Computed values

[HSE06 ΔSCF on r²SCAN geometries] baddeleyite-type HfO2, (Vac_O + Vac_O) complex, charge -2, on the O site with 4 Hf at 2.14 to 2.25 Å, atom: Hf with 5 O at 2.07 to 2.33 Å, 2.0 Å from the defect (remark: such values missed their lab check, which had only other elements; the ground state's spin is unsure; the frozen core may make Hf's shifts 10 to 20% too large): core-level Hf 4f binding-energy shift (relative to the perfect crystal) = -2.56 eV